DFT results

r2SCAN predicts that rhombohedral CaPbLa2O6 (R3) has a formation energy of -2.81 eV per atom.

r2SCAN predicts that rhombohedral Rb2AgSc3F12 (R-3m) has an electric field gradient V_zz at Sc of -4.55 ×10²¹ V/m², a (V_xx − V_yy)/V_zz at the Sc site of 0.37, a magnitude of C_Q(Sc) of 24.2 MHz and a highest NQR transition frequency for Sc of 5.12 MHz.

r2SCAN gives monoclinic K3ScCr2S6 (C2/m) a Curie point T_c of 23 K, a mean-field critical temperature of 111 K, a paramagnetic Curie–Weiss temperature of 111 K and a total magnon bandwidth W_mag of 36 meV.

r2SCAN gives Mg6Ge2Si (Immm) an effective mass of holes in the a direction of 0.36 m_e, an effective mass of holes in the b direction of 0.36 m_e and a hole effective mass along the c axis of 0.37 m_e.